antiparallel bilayer of GaSe-type AlTe on InSe in AbbA CbbC stacking, site letters run upward, cations lowercase and anions uppercase, layers constrained to equal in-plane lattice constants by r²SCAN+rVV10 (remark: not checked against measurements) -> energy relative to AbbA BaaB stacking 1.01 meV per unit cell, interlayer distance between facing atomic planes 3.327 Å, electrostatic potential jump from the vacuum below to the vacuum above 111.9 mV, interlayer shear frequency ω$_{S}$ in the rigid-layer model 13.0 cm-1, wavenumber of the rigid-layer breathing mode 22.3 cm-1, electron transfer from the bottom layer to the top layer -2.76 ×10¹² cm⁻²
antiparallel bilayer of GaS in AbbA CbbC stacking, registry given bottom first, anions in caps by DFT (LDA) (remark: not checked against measurements) -> energy relative to AbbA BaaB stacking 3.20 meV per unit cell, interlayer distance between facing atomic planes 2.993 Å, interlayer shear frequency ω$_{S}$ in the rigid-layer model 16.9 cm-1, wavenumber of the rigid-layer breathing mode 27.9 cm-1